DFT results

Pt on Ta's site in amorphous Ta40W35Si25, mean over sites
functional: DFT-r2SCAN
remark: not checked against measurements; a learned potential made the glass; only 2 sites gave a value; sites were chosen for an easy hop of the host's atom
binding energy to a neighboring Ta vacancy (positive = attractive): 0.06 eV
Em into a neighbouring V_Ta: 0.55 eV
difference in vacancy-mediated diffusion activation energy from Ta self-diffusion, taken as barrier difference less vacancy binding energy: -0.45 eV

amorphous gallium zinc oxide with an atomic Ga:Zn ratio of 2:1, Ga atom (bonded to 5 O; 3.35 Å from the defect) at interstitial H (charge -1; as a hydroxyl; nearest metals Ga at 2.4 Å, Zn at 2.4 Å, Zn at 2.5 Å, Ga at 3.0 Å and Ga at 3.4 Å)
functional: DFT-r2SCAN
remark: not checked against measurements; a learned potential made the glass; metals trap two of the electrons; includes a lasting rearrangement of the glass; without the cell's charged background, about 0.2 eV higher per unit of positive charge; with the core hole its sign may differ
ΔEB(Ga 1s, initial state) with respect to the pristine-film Ga average: -0.03 eV
initial-state gallium 1s core-electron binding energy minus that of the same atom without the defect: 0.22 eV

beta-gallia, gallium-site arsenic, on the Ga site with 6 O neighbours at a mean 2.00 Å, net spin 1 μB at charge +1 and 0 μB at charge 0, in a metastable form at charge +1
functional: HISS
remark: one charge is never the lowest (negative U); such values missed their lab check
vertical emission energy for recombination of a conduction band electron with the defect in charge state +1: 0.70 eV
vertical photoionization energy for electron emission from charge state 0: 3.67 eV

gas-phase dissociation MnCp(CO)2(PF3) → Mn(CO)2(PF3) + Cp
functional: B2GP-PLYP-D3(BJ)//ωB97X-D3(BJ)
remark: not checked against measurements; the double hybrid and the other functionals disagree; spin-contaminated
bond strength (BDE, 0 K): 6.40 eV

aqueous cleavage of the Si-O bond of Si(OH)3-OPO(OH)2 (a cluster model of phosphosilicate glass) by two HF, 3 further explicit waters, etchant at 1 mol/L, its parts already together, associative path
functional: PBE0-D3(BJ)/SMD//B3LYP-D4
remark: this method missed its lab check
Gibbs free energy barrier at 25 °C (largest rise from the reactants or any preceding minimum): 34.9 kJ/mol
per-bond log10 TST rate (rate in s⁻¹) for 1 M preassociated etchant at T = 25 °C: 6.7

the gas-phase oxidative addition Ir(Me-amd)(CO)2 + CH3CH2I → Ir(Me-amd)(C2H5)I(CO)2, Me-amd: N,N'-dimethylacetamidinate
functional: ωB97X-D3(BJ)
remark: the path may end in a higher isomer of the product
entropy change of the reaction at 298 K and 1 bar: -190.9 J/(mol K)
reaction zero-point energy change ΔE_ZPE: 5.9 kJ/mol

Ta on Hf's site near the interface of monoclinic HfO2(001) on amorphous SiO2, 1.0 Å into the monoclinic HfO2 from interface 2, at a site bonded to 7 O
functional: HISS
remark: one site in one model; the same calculation in HSE06 missed its lab check
spacing of the (q/q−1) and (q+1/q) charge transition levels, U_eff = ε(q/q−1) − ε(q+1/q), at q = 0: 1.06 eV

otherwise clean InN(10-10), reaction NH3(g) + H* → NH2* + H2(g) (exchange with a surface group; the molecule's H atom bonds to the surface group's H atom, and the rest of the molecule stays on the surface) at a surface In atom, 1.61 nm² cell
functional: transition-state theory on r²SCAN+rVV10
remark: not checked against measurements; a lower path may exist
log10 of the rate in s⁻¹ per unoccupied site for gas-phase reactant at 1 Torr crossing the barrier at 550 °C: 1.9
log10 of the rate in s⁻¹ per unoccupied site for gas-phase reactant at 1 Torr crossing the barrier at 700 °C: 2.2
log k (base 10, s⁻¹) referenced to the adsorbed state, T = 400 °C: 1.5
log k (base 10, s⁻¹) referenced to the adsorbed state, T = 550 °C: 3.8
log k (base 10, s⁻¹) referenced to the adsorbed state, T = 700 °C: 5.4

CuAu-I ordered InGaAs₂, gallium-site zinc complexed with indium-site tin, In and Ga in alternate (001) planes (the real alloy is mostly random), charge 0, atom: Zn with 4 As at 2.46 to 2.51 Å, part of the defect
functional: DFT-r2SCAN
ground-state partial charge on zinc from Bader analysis: 0.58 e

hafnium disilicide (Cmcm), freestanding [100]-oriented nanowire, 0.82 nm in diameter,, 12 atoms per repeat, as Hf4Si8, 300 K, current along the wire
functional: RPBE on rescaled r²SCAN geometries
remark: not checked against measurements; partly reconstructed from the ideal cut
G_ball (ΔEF = -0.2 eV): 3.92 G₀
G_ball (ΔEF = -0.1 eV): 3.66 G₀
G_ball (ΔEF = +0.1 eV): 2.91 G₀
G_ball (ΔEF = +0.2 eV): 2.66 G₀

loss of one Br atom from adsorbed SiBr₄ to the surface, forming SiBr₃* and Br*, on Si-terminated Mo₅Si₃(110)
functional: rev-vdW-DF2
remark: not checked against measurements
energy change of the surface reaction, each species adsorbed on its own: -1.97 eV

the reaction Ni(CH3N(CH3)CH2CHN(CH3)CH3)* → Ni* + CH3N(CH3)CH2CHN(CH3)CH3* on Al-terminated NiAl(100)
functional: RPBE//rev-vdW-DF2
remark: this method puts whole depositions too far uphill
energy change of the surface reaction, each species adsorbed on its own: 0.06 eV